compound; symmetry; system; method; electronic DOS in a window of about ±0.4 eV centered on the Fermi energy [states/eV per atom]; spin polarisation near the Fermi level [%]; highest spin magnetic moment among all atomic sites [Bohr magnetons]
VWO4; Pmn21; 2 + 2 superlattice; vdW-DF-C09; 0.475; 34.54; 1.593